With HSE, we obtain for ordered Sn$_4$As$_3$Se$_{0.5}$S$_{0.5}$ [Immm] (remark: doubtful: it includes the strain energy of another functional's geometry) a ΔH$_{mix}$ relative to Sn$_4$As$_3$S (Cmmm) and Sn$_4$As$_3$Se (Cmmm) of 1.010 meV/atom.